[r2SCAN+rVV10] amorphous SiO2 with 4.1 OH/nm², reaction O-[C3H9Si]* + Si(NCO)4 → O-Si(NCO)3* + [C3H9Si]NCO at a full inhibitor layer of (dimethylamino)trimethylsilane (bound by SiMe3(NMe2) + H* → SiC3H9* + C2H7N; 2.8 per nm²), surface cell area 1.45 nm² (remark: an unconfirmed saddle; one patch of a glass that a learned potential made; the slab has a lower form): qB(reacting O, TS) from Bader charge analysis = -1.67 e, qB(reacting N, TS) from Bader charge analysis = -1.75 e